reaction HCl* → Cl* + H* on Al-terminated γ-TiAl(110) precovered with 11.0 Cl per nm², 1.37 nm² cell by harmonic transition-state theory on RPBE//rev-vdW-DF2 (remark: the layer has a lower arrangement that the search missed; the surface itself rearranges; counts from the reactant's rearranged layer; the top may be too high, as its layer is in a higher form than the reactant's; may include a further rebuilding of the surface; the layer is metastable) → log10 of the reactive sticking probability at 300 °C, assuming no blocking by the layer -30.5
reactant complex (RC) of the protolysis TaCl<sub>4</sub>F(g) + HF(g) → TaCl<sub>3</sub>F<sub>2</sub>(g) + HCl(g), singlet by PBE0-D3(BJ)//ωB97X-D3(BJ) (remark: not checked against measurements) → H(298 K) − ΣH(free reactants, 298 K) -24.2 kJ/mol
HfSiO4 (I41/amd), P on Si's site, charge -1, atom: P with 3 O at 1.57 to 1.59 Å and 1 Si at 2.31 Å, part of the defect by DFT-r2SCAN → P Bader charge q (ground state) 2.29 e
In<sub>2</sub>O<sub>3</sub> in the amorphous phase, In atom (bonded to 6 O; 2.68 Å from the defect) at interstitial H (charge -1; as a hydroxyl; nearest metals In at 2.6 Å, In at 2.7 Å, In at 2.7 Å, In at 2.9 Å and In at 3.5 Å) by LAK on r2SCAN geometries (remark: such values missed their lab check, which had only other elements; a learned potential made the glass; it may ionize in a larger cell; metals trap two of the electrons, and in HSE06 such forms are almost never as stable as charge +1; includes a lasting rearrangement of the glass) → ¹¹⁵In nuclear quadrupole coupling constant (C_Q) 242 MHz
alpha-cristobalite SiO<sub>2</sub> (101) surface carrying 4.9 × 10¹⁴ single silanols/cm², band of the Si-O stretch of OH bonded to Si (mixed with the bend of OH bonded to Si; motion of the slab's own bonds; 6 modes per cell) at the reacting site before the step O-H* + SiMe3(NEt2) → O-SiMe2(NEt2)* + CH4, 1.6 nm² cell by r2SCAN+rVV10 (remark: such values missed their lab check in r2SCAN+rVV10) → min. harmonic freq. in the band 890 cm^-1, harmonic wave number of the uppermost mode in the band 957 cm^-1, harmonic vibrational frequency for an electric field normal to the surface 924 cm^-1, ω<sub>harm</sub> (E ∥ surface) 911 cm^-1
reactant complex (RC) of the protolysis Zr(CH<sub>3</sub>O)<sub>2</sub>Cl<sub>2</sub>(g) + CH<sub>3</sub>OH(g) → Zr(CH<sub>3</sub>O)<sub>3</sub>Cl(g) + HCl(g), singlet by ωB97X-D3(BJ) → H-Cl bond distance (bond that forms during the reaction) 2.65 Å, Mayer bond order for the hydrogen–chlorine bond established in the course of the reaction 0.02
substitutional Co on the Al sublattice at the Σ11 (113)[1-10] symmetric tilt boundary in L12 Al<sub>3</sub>Sc, 0.9 solute atoms per nm² by DFT-r2SCAN (remark: the solute's site lies off the boundary plane; the functionals differ on the solute's moment) → μ(Co solute) 1.53 Bohr magnetons
the reaction MoF2* + H* → MoF* + HF* on Si-terminated Mo5Si3(110) by RPBE//rev-vdW-DF2 (remark: this method puts whole depositions too far uphill) → surface reaction energy ΔE, each adsorbate in its own cell 0.69 eV
bilayer of GaSe-type GaInS2 (S-Ga-In-S from the bottom) on GaSe with its upper layer shifted 7/12 of the cell's long diagonal from AbbA AbbA stacking, sites lettered from the bottom, anions in capitals, strained to a common lattice, AbbA BccB is at 1/3 by r2SCAN+rVV10 (remark: not checked against measurements) → ΔE vs. AbbA BccB stacking 9.05 meV per unit cell, vdW gap d<sub>vdW</sub> (atomic plane to atomic plane) 3.288 Å, potential step ΔV (upper minus lower vacuum) -389.0 mV
wurtzite ZnO(10-10) face after fluorination to 11.9 F atoms per nm², Mo atom (bonded to 2 O and 2 Cl, and to O and F of the surface) of intact adsorbed MoO2Cl2, coverage 0.75 per nm² by r2SCAN+rVV10 (remark: the surface is metastable, as it has a lower form; partly dissociated, with a bond stretched by over 18%; at best metastable, as a reacted form is lower; a bond of the surface opens) → vertical position with respect to the top non-H surface atom prior to adsorption 0.1 Å
reaction Al(N(CH3)2)(Me-amd)* → Al(N(CH3)2)* + Me-amd* on Al-terminated NiAl(100), Me-amd: N,N'-dimethylacetamidinate by RPBE//rev-vdW-DF2 → activation barrier relative to the adsorbed reactant 0.14 eV
ordered ZnSe<sub>0.25</sub>S<sub>0.75</sub> (P-43m), barium replacing zinc, an ordered alloy by DFT-HSE06 (remark: this charge state isn't settled) → distance between Ba and its nearest neighbor S in the 0 charge state 2.84 Å, off-center displacement of Ba (charge state 0) 0.24 Å
gaseous InF3(CO), name: carbonyltrifluoroindium by r2SCAN-D4//ωB97X-D3(BJ) (remark: not checked against measurements) → AEA (anion consists of loosely bound fragments) 2.20 eV, vertical detachment energy (VDE) of the anion as a loosely bound fragment complex 3.65 eV
amorphous In-Ga-Zn oxide (In:Ga:Zn = 2:1:2), O atom (bonded to 1 In, 1 Ga and 1 Zn; 3.22 Å from the defect) at an O vacancy (charge +2; the missing O was bonded to 3 In; nearest metals In at 2.3 Å, In at 2.4 Å, In at 2.5 Å, Zn at 3.2 Å and In at 3.4 Å) by DFT-r2SCAN (remark: such values missed their lab check; a learned potential made the glass; includes a lasting rearrangement of the glass) → ¹⁷O quadrupolar coupling constant C_Q 5.16 MHz, electric field gradient asymmetry parameter 0.22
N_O with added H near the a-Al<sub>2</sub>O<sub>3</sub>/a-InGaZn<sub>4</sub>O<sub>7</sub> interface, 0.3 Å into the amorphous Al2O3 from interface 1 by TASK (remark: one site in one model; a metastable level in HSE06; the glass itself may hold the carrier; the same calculation in HSE06 missed its lab check) → E<sub>t</sub> − E<sub>v</sub> (+1/0), a-InGaZn<sub>4</sub>O<sub>7</sub> 0.17 eV
gaseous AlMe(NH2)2, name: diamido(methyl)aluminium by binary-encounter-Bethe (BEB) theory on Hartree-Fock orbitals with an ωB97M-V threshold (remark: this method missed its lab check) → peak total electron-impact ionisation cross-section 11.1 Å²
sapphire (Al<sub>2</sub>O<sub>3</sub>), calcium replacing aluminum paired with silicon replacing aluminum, charge 0, atom: Si with 6 O at 1.81 to 1.83 Å, part of the defect by HSE06 ΔSCF on r2SCAN geometries (remark: such values missed their lab check; the frozen core may make Si's shifts 10 to 20% too large) → Si 2p XPS chemical shift vs. Si on the Al site (q = +1) -0.58 eV
single Na adatom on free-standing pristine monolayer 1H-WSe<sub>2</sub> under 2% biaxial tensile strain, where it lands, in a periodic sheet of 81 atoms by HSE06+rVV10 on r2SCAN+rVV10 geometries (remark: the spin state depends on the k-mesh) → E<sub>HOMO</sub> vs. vacuum level on the side with the atom -3.45 eV, lowest unoccupied molecular orbital (LUMO) energy with respect to the vacuum on the atom's side of the sheet -3.19 eV
amorphous ternary oxide containing indium and zinc in a mole ratio of 5 to 1, Zn atom (bonded to 4 O; to 5 O without the defect; 2.81 Å from the defect) at an O vacancy holding two H (charge +2; as one H on metal and a hydroxyl; the missing O was bonded to 3 In; nearest metals In at 2.0 Å, In at 2.3 Å, In at 2.7 Å, Zn at 2.8 Å and In at 3.5 Å) by DFT-r2SCAN (remark: such values missed their lab check; a learned potential made the glass) → ⁶⁷Zn quadrupole coupling constant (C_Q) 17.0 MHz, electric field gradient asymmetry parameter 0.55
rocksalt MgO with 2 Zr_Mg and 4 Li_Mg per 16 f.u., lowest arrangement found, stress-free, space group C2/m by DFT-PBEsol (remark: not checked against measurements) → lowest zone-centre optical mode frequency (32-atom cell, LO–TO splitting neglected) 152 cm^-1, frequency of the hardest optical Γ mode in the 32-atom cell with no LO-TO correction 700 cm^-1
non-crystalline In–Ga–Zn oxide with [In]:[Ga]:[Zn] = 1:4:1, O atom (bonded to 1 In and 3 Ga; 3.75 Å from the defect) at interstitial H (charge -1; as a hydroxyl; nearest metals Ga at 2.4 Å, Ga at 2.7 Å, In at 2.8 Å, In at 3.0 Å and Ga at 3.1 Å) by DFT-r2SCAN (remark: not checked against measurements; a learned potential made the glass; metals trap two of the electrons, and in HSE06 such forms are almost never as stable as charge +1; without the cell's charged background, about 0.2 eV higher per unit of positive charge; with the core hole its sign may differ) → O 1s binding energy shift without final-state effects, relative to the O average in the defect-free film 0.03 eV, O 1s binding energy shift in the initial-state approximation, relative to the same atom without the defect 0.05 eV
P on Si's site near the interface of SiO2 on Si(001) (model 3), 3.4 Å into the Si from interface 1 by DFT-r2SCAN (remark: one site in one model; shallow levels aren't counted) → thermodynamically stable charge state across the entire band gap of Si 1 e
RhAl (Pm-3m), copper replacing aluminum, rich limits set by the pure elements or spontaneous vacancies, ignoring other compounds by optB86b-vdW on r2SCAN geometries (remark: not checked against measurements) → solution energy of Cu under Rh-rich conditions, relative to bulk Cu -0.71 eV, solution energy of Cu under Al-rich conditions, relative to bulk Cu 1.02 eV
otherwise H-covered Ge(001)-2×1, reaction Si2Cl6(g) → SiCl3* + SiCl3* (dissociative adsorption) at the two atoms of one dimer (bare Ge and bare Ge), 2.56 nm² cell by transition-state theory on HSE06-D3(BJ)//r2SCAN+rVV10 (remark: r2SCAN+rVV10 missed its lab check on barriers; a higher saddle may lie on the way; a lower path may exist; other bonds change too) → log10 of the number of barrier crossings per second per free site from the gas at 1 Torr, 300 °C -1.4, log10 of the number of barrier crossings per second per free site from the gas at 1 Torr, 400 °C -1.2, log10 of the number of barrier crossings per second per free site from the gas at 1 Torr, 500 °C -1.0
Cu diffusion along the coincidence interface of Ru(0001) with Si-terminated 3C-SiC(111), matched at 4:3 surface cells, rotated by 30°, SiC strained by 1.4% and 1.4% by DFT-PBEsol (remark: the same calculation in r2SCAN missed its lab check; an idealized interface) → E(substitutional Cu) − E(most stable Cu state there) 0.00 eV, energy difference between the substitutional Cu–vacancy pair on Ru sites and the most stable state of Cu there 1.90 eV
β-Ga2O3 (C2/m), Li on Ga's site next to S on O's site, charge +2, at a 6-fold site of Ga and a 4-fold site of O, C1 but nearly Cs symmetry by DFT-r2SCAN → interatomic distance d_S–O from the defect S, averaged over 2 adjacent O atoms 1.592 Å, minimum Li-O bond distance at the defect site 1.777 Å, total spin moment m<sub>spin</sub> 0 Bohr magnetons
4H-SiC, titanium replacing silicon paired with a hydrogen interstitial defect, 4H polytype, charge -1, on the Si site with 4 C at 1.88 to 1.89 Å, atom: Si with 4 C at 1.86 to 1.92 Å, 1.9 Å from the defect by r2SCAN ΔSCF (remark: such values missed their lab check; the frozen core may make Si's shifts 10 to 20% too large) → Si 2p XPS chemical shift vs. the equivalent site in the defect-free crystal -0.46 eV, Si 2p core-level binding energy shift relative to the average over Si sites in the perfect crystal -0.47 eV, initial-state component of the silicon 2p XPS chemical shift, referenced to the same crystallographic site in the defect-free host -0.40 eV, ΔE<sub>B</sub>(Si 2p) due to final-state effects (vs. the same site in the pristine host) -0.06 eV
I-covered Ir(100) at a coverage of 6.8 I atoms/nm², starting from the clean surface, removal of one surface atom as Ir(g), 1.18 nm² cell by r2SCAN+rVV10 (remark: not checked against measurements; an upper bound) → energy cost of removal at the easiest site found, with any ligands abstracted from the surface 7.91 eV
amorphous InGaZnO4 (cooled at 270 K/ps), O atom (bonded to 1 In, 1 Ga and 2 Zn; 3.06 Å from the defect) at an O vacancy with one H 4.0 Å away (charge +1; as H on metal; the missing O was bonded to 1 In and 2 Zn; the metals nearest to the vacant site are Zn at 1.8 Å, In at 2.2 Å, Zn at 2.3 Å, In at 2.8 Å and Ga at 3.1 Å) by HSE06 on r2SCAN geometries (remark: such values missed their lab check; a learned potential made the glass; includes a lasting rearrangement of the glass) → ¹⁷O quadrupolar coupling constant C_Q 2.28 MHz
an O vacancy with added N near the interface of Al2O3 on 4H-SiC(0001), 0.8 Å into the amorphous Al2O3 from interface 1, the Si face, (0001), of 4H-SiC against Al2O3 by HISS (remark: one site in one model; includes a wider rearrangement of the stack; not checked against measurements) → nitrogen binding energy (positive when bound, relative to the free atom) for a charge-conserving reaction at q = 0 5.70 eV, binding energy with respect to free atomic nitrogen for a mid-gap Fermi level in 4H-SiC (positive means favourable) 6.29 eV, energy cost of removing the bound N as a free atom with E<sub>F</sub> at the conduction band edge of 4H-SiC 8.13 eV
dissociation of adsorbed CH<sub>3</sub>CH<sub>2</sub>OH to adsorbed CH<sub>2</sub>CH<sub>2</sub>OH and H on Rh(111) with 1.9 preadsorbed acetylacetonate ligands per nm², 1.57 nm² cell, acac: acetylacetonate by optB88-vdW//rev-vdW-DF2 (remark: the same calculation in rev-vdW-DF2 missed its lab check on clean surfaces' barriers) → activation barrier relative to the adsorbed reactant 0.83 eV, E<sub>a</sub>,rev (from separately adsorbed products) 0.76 eV
Mo on Al sites at the coincidence-matched interface of N-terminated wurtzite AlN(000-1) with NiAl(110), substituting for Al 2.8 Å from the interface plane, one solute atom per 0.93 nm², matched at 8:11 surface cells, rotated by 12.4°, AlN strained by 3.7% and -2.7% by DFT-r2SCAN (remark: not checked against measurements; an idealized interface, with no sites tried inside the AlN) → impurity segregation energy with respect to a substitutional lattice site in bulk NiAl (negative if bound) -0.39 eV